[PET-OMat-S (machine-learned potential)] Cu11CaSi (P-1), neutral hydrogen in an interstitial position, 26-site supercell, all Δμ = 0 relative to the elemental phases: E_form = 0.0 eV
[MACE-MPA-0 (machine-learned potential)] SiAsS, neutral silicon vacancy in a sheet, 36-site supercell, all Δμ = 0 relative to the elemental phases: E_form = 2.2 eV
[r2SCAN+D3(BJ)] Zn2GeSiN4 (Pm), neutral nitrogen-on-zinc antisite (4-fold site), 32-site supercell, all Δμ = 0 relative to the elemental phases: E_form = 5.3 eV
[DFT (LDA)] Sn2Si2CGe3 (Cmm2), neutral silicon vacancy (next to 1 C), 32-site supercell, all Δμ = 0 relative to the elemental phases: E_form = 2.9 eV